{"compound": "Ca3Pd3Zn", "space_group": "Cmcm", "method": "r²SCAN", "Pd 4d orbital occupancy per atom": 9.7, "DOS-weighted average of E − E_F over occupied Pd 4d states [eV]": -3.02, "Zn 3d orbital occupancy per atom": 10, "DOS-weighted average of E − E_F over occupied Zn 3d states [eV]": -7.33}
{"compound": "Ba2Ga2SiO7", "space_group": "P21", "method": "r²SCAN", "Ba 5p orbital occupancy per atom": 5.9, "normalized first moment of the occupied Ba 5p projected density of states about the VBM [eV]": -10.13, "Ga 4s orbital occupancy per atom": 0.5, "normalized first moment of the occupied Ga 4s projected density of states about the VBM [eV]": -5.46, "Ga 4p orbital occupancy per atom": 0.8, "normalized first moment of the occupied Ga 4p projected density of states about the VBM [eV]": -3.20}
{"compound": "La4Ga3", "space_group": "R-3", "method": "r²SCAN", "Ga 4p orbital occupancy per atom": 2.0, "DOS-weighted average of E − E_F over occupied Ga 4p states [eV]": -1.28}
{"compound": "Sc3Ag3Sb4", "space_group": "I-43d", "method": "r²SCAN", "Sb 5p orbital occupancy per atom": 3.9, "normalized first moment of the occupied Sb 5p projected density of states about the VBM [eV]": -2.70}
{"compound": "cubic Ba2BiTaO6", "space_group": "Fm-3m", "method": "r²SCAN", "Ta 5d orbital occupancy per atom": 2.4, "normalized first moment of the occupied Ta 5d projected density of states about the VBM [eV]": -4.68, "O 2p orbital occupancy per atom": 5.1, "normalized first moment of the occupied O 2p projected density of states about the VBM [eV]": -3.20}
{"compound": "K2TaI2Br4", "space_group": "P-1", "method": "r2SCAN+rVV10", "K 3p orbital occupancy per atom": 6.0, "normalized first moment of the occupied K 3p projected density of states about the VBM [eV]": -14.40, "Ta 5d orbital occupancy per atom": 3.5, "I 5p orbital occupancy per atom": 5.4, "normalized first moment of the occupied I 5p projected density of states about the VBM [eV]": -2.86, "Br 4p orbital occupancy per atom": 5.4}
{"compound": "BaPd2AgIn4", "space_group": "R-3m", "method": "r²SCAN", "In 5s orbital occupancy per atom": 1.3, "DOS-weighted average of E − E_F over occupied In 5s states [eV]": -5.56, "In 5p orbital occupancy per atom": 2.2, "DOS-weighted average of E − E_F over occupied In 5p states [eV]": -2.91}
{"compound": "Pd8AgSe2", "space_group": "Cm", "method": "r²SCAN", "Pd 4d orbital occupancy per atom": 9.3, "DOS-weighted average of E − E_F over occupied Pd 4d states [eV]": -2.58, "Ag 4d orbital occupancy per atom": 9.9, "DOS-weighted average of E − E_F over occupied Ag 4d states [eV]": -4.00, "Se 4p orbital occupancy per atom": 4.1, "DOS-weighted average of E − E_F over occupied Se 4p states [eV]": -5.76}
{"compound": "Y4ZrP5", "space_group": "I4/mmm", "method": "r²SCAN", "Y 4d orbital occupancy per atom": 2.0, "Zr 4d orbital occupancy per atom": 2.8, "P 3p orbital occupancy per atom": 4.0, "DOS-weighted average of E − E_F over occupied P 3p states [eV]": -2.91}
{"compound": "Cs3Rh2F9", "space_group": "P63/mmc", "method": "r²SCAN", "Cs 5p orbital occupancy per atom": 6.0, "normalized first moment of the occupied Cs 5p projected density of states about the VBM [eV]": -6.81, "Rh 4d orbital occupancy per atom": 7.1, "normalized first moment of the occupied Rh 4d projected density of states about the VBM [eV]": -2.18, "F 2p orbital occupancy per atom": 5.6, "normalized first moment of the occupied F 2p projected density of states about the VBM [eV]": -4.26}
{"compound": "K3NaTh2O6", "space_group": "C2/c", "method": "r²SCAN", "O 2p orbital occupancy per atom": 4.9, "normalized first moment of the occupied O 2p projected density of states about the VBM [eV]": -1.10}
{"compound": "MnFeSi2O6", "space_group": "C2/c", "method": "r2SCAN+U", "O 2p orbital occupancy per atom": 5.2, "normalized first moment of the occupied O 2p projected density of states about the VBM [eV]": -4.38}
{"compound": "Sc4Rh2Pd", "space_group": "R-3m", "method": "r²SCAN", "Sc 3d orbital occupancy per atom": 1.8, "DOS-weighted average of E − E_F over occupied Sc 3d states [eV]": -2.09, "Rh 4d orbital occupancy per atom": 8.5, "DOS-weighted average of E − E_F over occupied Rh 4d states [eV]": -2.76, "Pd 4d orbital occupancy per atom": 9.3, "DOS-weighted average of E − E_F over occupied Pd 4d states [eV]": -3.86}
{"compound": "Ag6BiBr12", "space_group": "R-3", "method": "r2SCAN+rVV10", "Ag 4d orbital occupancy per atom": 9.8, "DOS-weighted average of E − E_F over occupied Ag 4d states [eV]": -3.03, "Bi 6s orbital occupancy per atom": 2.0, "DOS-weighted average of E − E_F over occupied Bi 6s states [eV]": -9.91, "Bi 6p orbital occupancy per atom": 2.0, "Br 4p orbital occupancy per atom": 5.4}
{"compound": "Fr2LiGa3F12", "space_group": "R-3m", "method": "r²SCAN", "Ga 4s orbital occupancy per atom": 0.4, "normalized first moment of the occupied Ga 4s projected density of states about the VBM [eV]": -5.13, "Ga 4p orbital occupancy per atom": 0.6, "normalized first moment of the occupied Ga 4p projected density of states about the VBM [eV]": -3.15, "F 2p orbital occupancy per atom": 5.7, "normalized first moment of the occupied F 2p projected density of states about the VBM [eV]": -1.48}
{"compound": "La6FeSn2", "space_group": "P-62m", "method": "r²SCAN", "Sn 5s orbital occupancy per atom": 1.3, "DOS-weighted average of E − E_F over occupied Sn 5s states [eV]": -7.11, "Sn 5p orbital occupancy per atom": 3.0, "DOS-weighted average of E − E_F over occupied Sn 5p states [eV]": -1.77}